Task: estimate the r2SCAN+rVV10 result for a surface Si atom (bonded to 3 Si, and to Ni of the adsorbate; level with the adsorbate-free surface's top heavy atom) beside the adsorbed product of the step Si-H* + Ni(iPr-amd)2 → Si-Ni(iPr-amd)* + HiPr-amd (iPr-amd = N,N'-diisopropylacetamidinato) on Si(100)-(2×1) with the dangling bond of every dimer atom saturated by one H (adsorbed at an areal density of 0.85/nm²) (remark: the product may have lower forms).
Answer: shortest Si–Si bond length 2.32 angstrom, maximum Si–Si bond length 2.35 angstrom and Si(surface)-Ni(adsorbate) bond distance 2.25 angstrom

Q: What does r2SCAN+rVV10 give for a surface Si atom (bonded to 3 Si and Ge, and to Ru of the adsorbate; 1.7 Å below the adsorbate-free surface's top heavy atom) beside intact adsorbed Ru(EtCp)2 on uncovered (100) face of Si0.5Ge0.5, reconstructed into asymmetric dimers with primitive (2×2) periodicity (adsorbed at an areal density of 0.82/nm²) (remark: one random arrangement of the alloy; partly dissociated, with a bond stretched by over 18%)?
A: The shortest Si–Si bond length is 2.38 angstrom, the maximum Si–Si bond length is 2.39 angstrom, the r(Si-Ge) is 2.40 angstrom and the Si(surface)-Ru(adsorbate) bond distance is 2.60 angstrom.